According to HSE06, BaSO4 [Pnma] has a calculated Eg of 8.13 eV.